Simulation summary

Formula, Symmetry, Case, Functional, Result
trigonal HfZrTiN3, "P3m1, no. 156", -, DFT (r2SCAN), cell length a 3.160 Å; unit-cell parameter c 7.690 Å; crystal density 8.978 g/cm³; mean nearest-neighbor separation 2.205 Å
tetragonal YTi2N3, "I4/mmm, no. 139", at a pressure of 4.5 GPa, DFT (r2SCAN), cell length a 3.170 Å; unit-cell parameter c 13.21 Å; crystal density 5.672 g/cm³; mean nearest-neighbor separation 2.078 Å; minimum first-shell distance around Y 2.242 Å; maximum first-shell bond length around yttrium 2.330 Å